VMn<sub>2</sub>Al<sub>5</sub> (I4/mmm, No. 139), rhenium atom occupying a manganese lattice site, 1 in 8 / DFT (PBEsol) / DOS near E<sub>F</sub> (about ±0.4 eV) 0.546 states/eV per atom / electron spin polarization in an energy window around E<sub>F</sub> -19.88 % / total magnetization of the cell 15.7 μB / maximum site-projected spin moment 2.304 μB
Ir<sub>2</sub>ZnGa (P4/mmm, No. 123) / GAM / DOS near E<sub>F</sub> (about ±0.4 eV) 0.314 states/eV per atom
CaPd6Bi (P4/mmm) / HSE06 hybrid DFT / DOS near E<sub>F</sub> (about ±0.4 eV) 0.270 states/eV per atom
MgSc6Sn (P-6m2) / rSCAN / DOS near E<sub>F</sub> (about ±0.4 eV) 1.337 states/eV per atom
VPdNi<sub>6</sub> (P4/mmm, No. 123), neutral nickel-on-palladium antisite defect, 32-atom cell / DFT-LDA / DOS near E<sub>F</sub> (about ±0.4 eV) 1.463 states/eV per atom / total magnetization of the cell 0.007 μB / maximum site-projected spin moment 0.001 μB
VNb2TaO8 (P2/m), Fe substituting for Nb, 1 in 4 / r2SCAN meta-GGA / DOS near E<sub>F</sub> (about ±0.4 eV) 0.210 states/eV per atom / electron spin polarization in an energy window around E<sub>F</sub> 33.63 % / total magnetization of the cell 9.053 μB / maximum site-projected spin moment 3.523 μB
LaRhAl<sub>11</sub> (P-1, No. 2), neutral rhodium self-interstitial, 26-atom cell / r2SCAN-L / DOS near E<sub>F</sub> (about ±0.4 eV) 0.386 states/eV per atom
Sr<sub>8</sub>Pd<sub>5</sub>Au (I-4, No. 82), neutral gold self-interstitial, 28-atom cell / HSE06 hybrid DFT / DOS near E<sub>F</sub> (about ±0.4 eV) 0.390 states/eV per atom